DFT results

triclinic Pd(AsF$_{6}$)$_{2}$ in P$\bar{1}$, #2
functional: r2SCAN+rVV10
stiffness coefficient c$_{44}$: 19.4 GPa
stiffness coefficient c$_{55}$: 18.1 GPa
stiffness coefficient c$_{66}$: 14.5 GPa
stiffness coefficient c$_{14}$: 3.9 GPa
stiffness coefficient c$_{15}$: -0.1 GPa
stiffness coefficient c$_{16}$: 3.5 GPa

triclinic C$_{4}$H$_{6}$ClLiO$_{6}$ in P$\bar{1}$, #2
functional: r2SCAN+rVV10
nearest-neighbour H–C distance: 1.08 Å
nearest-neighbour C–O distance: 1.23 Å
nearest-neighbour O–Cl distance: 1.43 Å
nearest-neighbour Li–O distance: 1.91 Å

monoclinic BaSr$_{4}$Ni intermetallic in C2/c, #15
functional: r²SCAN
nearest-neighbour Sr–Ni distance: 2.96 Å
nearest-neighbour Ba–Sr distance: 4.33 Å

monoclinic ZrTaO$_{4}$ (zirconium tantalum oxide) in P2$_{1}$/c, #14
functional: r²SCAN
occupation n_4d per Zr atom: 1.8
occupied Zr 4d band centre relative to E$_{F}$: -6.65 eV
occupation n_5d per Ta atom: 2.5
occupied Ta 5d band centre relative to E$_{F}$: -6.47 eV
occupation n_2p per O atom: 4.9
occupied O 2p band centre relative to E$_{F}$: -6.63 eV

MnRuPdGa in F-43m
functional: r²SCAN
interband ε$_{2}$ at 0.5 eV: 58
interband ε$_{2}$ at 0.75 eV: 40
interband ε$_{2}$ at 1 eV: 30
interband ε$_{2}$ at 1.25 eV: 27
interband ε$_{2}$ at 1.5 eV: 22
interband ε$_{2}$ at 2 eV: 18

tetragonal TaNb$_{2}$Mo intermetallic in I4/mmm, #139
functional: r²SCAN
width of the hyperbolic frequency range: 0.00 eV
absorptive part ε$_{2}$ of the interband dielectric function averaged from 800 to 2500 nm: 24

rhombohedral NpOCl in R$\bar{3}$m, #166
functional: r2SCAN+rVV10
average partial charge on neptunium by Bader partitioning: 2.10 e
average partial charge on oxygen by Bader partitioning: -1.36 e
average partial charge on chlorine by Bader partitioning: -0.73 e

triclinic C$_{2}$H$_{14}$F$_{2}$Fe$_{2}$N$_{2}$O$_{10}$S$_{2}$ in P$\bar{1}$, #2
functional: r2SCAN+U+rVV10
mean atoms-in-molecules (AIM) basin volume for N: 12.7 Å3
mean atoms-in-molecules (AIM) basin volume for H: 3.1 Å3
mean atoms-in-molecules (AIM) basin volume for Fe: 9.6 Å3
mean atoms-in-molecules (AIM) basin volume for C: 7.6 Å3
mean atoms-in-molecules (AIM) basin volume for O: 15.7 Å3
mean atoms-in-molecules (AIM) basin volume for S: 3.5 Å3

HfPd6Sb in P4/mmm
functional: r²SCAN
occupation n_5p per Sb atom: 3.2
occupied Sb 5p band centre relative to E$_{F}$: -4.73 eV

LaNi2Sr in Amm2, #38
functional: r²SCAN
volume-specific absorption cross-section σ$_{abs}$/V of a small sphere in H₂O (400–700 nm): 17 μm²/μm³
volume-specific absorption cross-section σ$_{abs}$/V of a small sphere in H₂O (700–1350 nm): 6.2 μm²/μm³

ZrRhGe in P-62m
functional: r²SCAN
bare conduction-electron plasma energy E$_{p}$: 2.72 eV
minimum principal-axis bare plasma energy ħω_p,min: 0.91 eV
lowest bulk plasmon energy: 16.92 eV
solar absorptance of an opaque sample: 48 %
fraction of daylight transmitted by a 10-nm-thick film: 19 %
width of the hyperbolic frequency range: 0.34 eV

tetragonal TlSnSbO$_{6}$ in P4$_{2}$nm, #102
functional: r²SCAN
conduction-band density-of-states effective mass: 0.17 m_e
conduction band effective density of states N$_{c}$ at room temperature: 1.8e+18 per cm³
energy distance from the lowest conduction band to the next: 3.08 eV
effective mass of a hole (m*$_{h}$): 2.0 m_e
density of states effective mass of holes: 2.2 m_e
effective density of states in the valence band at room temperature: 8e+19 per cm³